optB88-vdW//r2SCAN+rVV10 run on amorphous HfO2 with 6.7 OH/nm², reaction HfCl4 → HfCl3* + Cl* at a full inhibitor layer of butyltrihydroxysilane (bound by Si(nBu)(OH)3 + OH* → SiC4H11O3* + H2O; 4.2 per nm²), less one molecule per cell,, 1.19 nm² cell (remark: not checked against measurements; one patch of a glass that a learned potential made; the inhibitors move aside, over an unknown barrier; the reference layer relaxed to a lower form; the top may be a constrained point on the way into the layer) finished: energy of the transition state with respect to the separated reactants = -0.76 eV, ΔE‡ shift of the TS level by the inhibitor (inhibited − uninhibited, best site on each) = 1.24 eV